Calculated properties

| Crystal | Space group | Case | Method | Remark | Result |
|---|---|---|---|---|---|
| HfSnS3Se | P3m1 | As substituting for S (site 2 of 3), 1 in 12 | vdW-DF-cx | - | calculated HOMO-LUMO gap 0.000 eV |
| orthorhombic GeSiO$_{4}$ | C222$_{1}$, #20 | - | LDA | - | atomic volume 13.2 A^3/atom |
| orthorhombic TiHfN(100) surface | Pmn2$_{1}$, #31 | 6.3 Å thick film | PBE+rVV10L | - | density of electronic states g(E) within roughly 0.2 eV on either side of the Fermi level 1.014 states/eV per atom |
| 3C-SiC | F-43m | neutral F interstitial, 54-atom cell | GGA-PBEsol | doubtful | M$_{tot}$ per cell 0.001 μ_B; largest local magnetic moment (spin contribution) 0.000 μ_B |